According to r2SCAN with HSE06 band edges, antisite Sn on the Ca sublattice in SnCa2O4 [Pbam, No. 55] (at the defect's most favorable μ limit) (remark: further charges may be stable) has a midgap formation energy of -0.37 eV.
According to r²SCAN, a (10-11)-oriented PtBa surface [P63/mmc, No. 194] (Pt termination above Ba) has a work function φ of 3.33 eV.
According to r²SCAN, the (100) surface of La2Y3Si4 [P21/c] (ending in Si over La) has a tensile surface stress τ averaged over in-plane directions of 0.3 N/m.
According to r²SCAN, the (100) surface of ZnP2O6 [Cc] (ending in O over O, half a plane of O and P, from the bulk band edges) has a VBM depth below vacuum of 10.65 eV.
According to r2SCAN+rVV10, AgI [P4/nmm, No. 129] has an exfoliation energy of 15.3 meV/Å², an E_exf of 74 meV atom⁻¹, an ionisation energy of the monolayer of 5.95 eV and a 1L electron affinity of 3.45 eV.
According to HSE06, a (021)-oriented K2TeOF4 surface [Cmcm, No. 63] (K termination above KOF2, from the bulk band edges) has an EA of 0.62 eV.
According to r²SCAN, PdLa2BaO5 [P4/mbm, No. 127] has a convex hull distance ΔE_hull of 0.0 meV atom⁻¹, a cohesive energy (E_coh) of 6.03 eV per atom and a ρ_calc of 7.09 g/cm3.
According to r2SCAN+rVV10, the random-alloy phase of Pt0.267Ge0.733Te [R3m, No. 160] has a ΔE_f of -0.05 eV per atom.
At the HSE06 level, interstitial O adjacent to a substitutional C impurity at the Si site in beta-Si3N4 (remark: C_Si–O_i(+2) can rearrange into a lower defect; C_Si–O_i can rearrange into a lower defect; the host may rearrange around C_Si–O_i(+2)) shows an E_b for (C_{Si}-O_{i})²⁺ formed from C_{Si}⁺ + O_{i}⁺ (positive if bound) of 1.19 eV.
According to r2SCAN with HSE06 band edges, interstitial H in corundum-type In2S3 has a (0/+) thermodynamic transition level above the valence band edge of 1.39 eV and a (0/+) thermodynamic transition level below the conduction band edge of 0.00 eV.
At the r²SCAN level, the random-alloy phase of V0.267Ta0.733Ru [P4/mmm, No. 123] shows a volume per atom of 15.2 Å^3/atom.
According to HSE06, interstitial Ba in BaAl4O7 [Pmn21] (remark: further charges may be stable) has a (+/2+) thermodynamic transition level above the valence band edge of 5.12 eV and a (+/2+) thermodynamic transition level below the conduction band edge of 0.94 eV.
According to r2SCAN+rVV10 with HSE06 band edges, a substitutional N impurity at the O site in O'-form P2O5 (4c site at fractional coordinates (0.23, 0.25, 0.01), growth optimized for forming this defect) (remark: further charges may be stable) has a formation energy at the VBM for charge state 0 of 2.42 eV and a formation energy at the VBM for charge state -1 of 4.72 eV.
At the r²SCAN level, the (100) surface of Tl2AlF5 [Cmcm] (ending in half a plane of Tl over F) shows a tensile surface stress τ averaged over in-plane directions of 0.3 N/m.
According to r2SCAN+rVV10, a (10-1)-oriented BaSeF surface [C2/m, No. 12] (Ba termination above Se) has a vertical relaxation of surface barium (negative towards the centre of the slab) of -0.25 angstrom.
At the r²SCAN level, a (10-1)-oriented RbVO2(SeO4)·3H2O surface [P21, No. 4] (half a plane of Rb2O2 termination above H) shows a vertical relaxation of surface oxygen (negative towards the centre of the slab) of -0.02 angstrom and a vertical relaxation of surface rubidium (negative towards the centre of the slab) of -0.19 angstrom.
At the r2SCAN+rVV10 level, ThIBr3 [C2/m, No. 12] shows an exfoliation energy of 9.1 meV/Å², an E_exf of 47 meV atom⁻¹ and an exfoliation energy for a more favorable stacking order of 9.7 meV/Å².
According to r²SCAN, the (010) surface of Ti6SiN4 [Cmcm] (ending in 2 Ti over Si) has a tensile surface stress τ averaged over in-plane directions of -0.3 N/m.
According to HSE06, a Ga vacancy in GaHg2AgS4 [I-42m, No. 121] (remark: further charges may be stable) has a (+/3+) thermodynamic transition level above the valence band edge of 0.76 eV, a (+/3+) thermodynamic transition level below the conduction band edge of 0.43 eV, a (-/+) thermodynamic transition level above the valence band edge of 0.91 eV and a (-/+) thermodynamic transition level below the conduction band edge of 0.28 eV.
At the HSE06 level, interstitial C adjacent to Ga on a lattice site in Si-I shows a (-/0) thermodynamic transition level above the valence band edge of 0.77 eV and a (-/0) thermodynamic transition level below the conduction band edge of 0.38 eV.
At the r2SCAN with HSE06 band edges level, antisite Sr on the Ga sublattice in Ga4Sr3O9 [P-1, No. 2] (2i position, fractional coordinates 0.25, 0.75, 0.44) shows a N_unpaired (q = +2) of 1, a N_unpaired (q = +1) of 0.00, a N_unpaired (q = 0) of 1 and a N_unpaired (q = -1) of 0.00.
According to r2SCAN with HSE06 band edges, a F interstitial in hexagonal MgRbF3 [P63/mmc, No. 194] has a N_unpaired (q = +1) of 0.00, a N_unpaired (q = 0) of 1 and a N_unpaired (q = -1) of 0.00.
According to r²SCAN, an isolated Al solute atom in antiperovskite InSc3N [Pm-3m, No. 221] (remark: it replaces In) has an enthalpy of solution at saturation of -0.01 eV and a volume difference relative to the pure host of -3.1 Å³ per solute atom.
According to HSE06, a (10-11)-oriented NdCl3O12 surface [P63/m, No. 176] (O (out of 4 O) termination above O (out of ClO), O (out of ClO), Cl (out of ClO), O, Cl (out of ClO), 3 O (out of 4 O) and O, from the bulk band edges) (remark: 4f levels left out) has a VBM depth below vacuum of 10.22 eV.